Within DFT (r2SCAN), Hf at the fcc Cu Σ5 (210)[001] symmetric tilt GB (area per solute atom of 0.86 nm²) (remark: only its sign was checked against measurements) is found to have a Rice-Wang strengthening energy per solute atom (positive = strengthening, negative = embrittling), solute in its most stable site on either fracture surface of 0.57 eV and a change in work of separation per area, solute in the most favourable surface site on either side of the fracture of 0.11 J/m².